LDA on r²SCAN+rVV10 geometries run on a shorted capacitor of polar (Pca21) Hf0.5Zr0.5O2 (001) between W(110) electrodes, 8 cation planes thick, ordered alloy, bcc W strained to fit the film, abrupt single-domain model, polarization counted from cubic fluorite, with Ta in place of all the outermost cations and 1/2 O added for each outermost cation at its top interface, at the bottom electrode (remark: the same calculation in r2SCAN+rVV10 missed its lab check; includes any change in the interface's bonding) finished: n-type SBH difference between polarization states (away from minus toward the electrode) = -0.37 eV
RPBE on r²SCAN+rVV10 geometries run on short-circuited Pt/BaTiO3/Pt heterostructure (tetragonal P4mm film, all layers (001)-oriented), 13 cation planes thick, ending in BaO, fcc Pt strained to fit the film, abrupt single-domain model (remark: the same calculation in r2SCAN+rVV10 missed its lab check; includes any change in the interface's bonding) finished: n-type SBH difference between polarization states (away from minus toward the electrode) = -0.38 eV
PBEsol on r²SCAN+rVV10 geometries run on ferroelectric Pca2_1 Hf0.5Zr0.5O2(001) film sandwiched between N-terminated MoN(0001) electrodes under short-circuit conditions, idealized single-domain stack with sharp interfaces, ordered alloy film of 8 cation planes, its in-plane lattice imposed on MoN (NiAs prototype), polarization taken as the change from cubic fluorite (remark: the same calculation in r2SCAN+rVV10 missed its lab check; the electrode is strained by up to 8.1%; an electrode reconstructed; includes any change in the interface's bonding) finished: n-type SBH difference between polarization states (away from minus toward the electrode) = -0.35 eV
r²SCAN+rVV10 run on parallel-plate capacitor of wurtzite-type Zn0.67Mg0.33O(0001) with both Al(111) plates grounded, 8 cation planes thick, ordered alloy with zigzag chains of the rarer cation, fcc Al strained to fit the film, single domain (remark: this method missed its lab check; an electrode reconstructed; an interface reacted; carriers spilled into the film in r2SCAN+rVV10, so barriers and fields reflect a pinned band edge, not the interface; includes any change in the interface's bonding) finished: n-type SBH difference between polarization states (away from minus toward the electrode) = 0.01 eV, change in electron barrier height on polarisation reversal (away from the electrode minus towards it, rescaled to a thick film) = 0.01 eV, eff. screening length = 0.001 Å